First-principles data

[DFT (r2SCAN)] LuScNi2Sn (space group Pmmn): shear modulus = 36 GPa, Young's modulus = 98 GPa
[r2SCAN+rVV10] CaCoB (space group P4/nmm): formation energy = -0.3 eV per atom
[DFT (r2SCAN)] Zr4Bi3 (space group I-43d): formation energy = -0.4 eV per atom
[DFT (r2SCAN)] LuC8 (space group P6/mmm): volume = 10 Å³ per atom
[DFT (r2SCAN)] Pu2VO6 (space group P4/nmm): density = 9.00 g/cm³, cohesive energy = 6.30 eV/atom
[DFT (r2SCAN)] Mn6RhGa (space group P4/mmm): density = 7.27 g/cm³, cohesive energy = 3.69 eV/atom, states at Fermi level = 0.58 per eV per atom
[r2SCAN+U] AcFeO3 (space group Imma): density = 8.65 g/cm³, energy above competing phases = -118 meV/atom
[a test of r2SCAN+U's magnetic order (no splitting calculated)] Sr2MnInO5 (space group Ima2): mean altermagnetic splitting in HSE06 = 0.000 eV
[r2SCAN+rVV10] CsKAgSb (space group Ama2): theoretical least direct gap = 1.57 eV
[hybrid DFT (HSE06)] NaAl(CO3)2 (space group R3): theoretical band gap = 6.5 eV
[DFT (PBEsol)] Cs3CuRhO5 (space group C2/m): magnetic moment = 0.0 μB per atom
[hybrid DFT (HSE06)] Ag2HgO2 (space group P41212): theoretical band gap = 1.4 eV